When N$_2$H$_4$ on NH-precovered Ru(0001) (9.8 NH/nm²) (slab area 1.02 × 10⁻¹⁴ cm² per cell) is calculated with rev-vdW-DF2 (remark: the layer rearranges into a higher form than its reference, and a lower one may exist), the minimum bond length from adsorbed-species nitrogen to surface ruthenium is 2.24 angstrom, the longest N-H bond length in the adsorbate is 1.03 angstrom and the d(N–N) in the adsorbate is 1.45 angstrom.